When a hafnium atom occupying a zirconium lattice site in ZrOs₂ (space group P6₃/mmc) (1 out of 12) is calculated with rev-vdW-DF2 (remark: doubtful: it includes the strain energy of another functional's geometry), the substitution energy is -0.05 eV. We ran r²SCAN+rVV10 on a (0001)-oriented surface of dhcp Pd (space group P6₃/mmc) (thickness t = 11.3 Å) and found that its work function is 5.34 eV. In the lab, Pd (fcc, Fm-3m) shows a work function of 5.12 eV. When a neutral nitrogen vacancy defect (site 1 of 2) in Ti₄CN₃ (space group Cmmm) (32-site supercell) is calculated with PBE, the mean outward shift of the defect site's first shell of neighbours is 0.071 Å and the largest shift of a host atom is 0.078 Å. We ran MACE-MPA-0 (machine-learned potential) on SnSiGe₂O₈ (space group Pmmm) and found that its bulk modulus is 207 GPa. We ran LDA on InBP₂ (space group R3m) and found that its density of states within about 0.4 eV of the Fermi level is 0.096 states/eV per atom. When a neutral native arsenic interstitial in GaAl₄P₃As₂ (space group Cm) (30-site supercell) is calculated with B3LYP (remark: doubtful: the moment doesn't fit the electron count, so bands are partly filled on this k-mesh), the calculated widest gap near the Fermi level is 0.372 eV, the calculated gap between filled and empty levels is 0.000 eV, the net spin moment of the cell is 0.500 μB and the largest spin moment on one atom is 0.094 μB. We ran PBE on a (010)-oriented surface of Na₆ZnSn₂ (space group C2/m) (thickness t = 8.2 Å) and found that its density of states within about 0.2 eV of the Fermi level is 0.397 states/eV per atom. We ran r²SCAN0 on BaSrHf₂O₆ (space group Imm2) and found that its calculated band gap is 6.49 eV.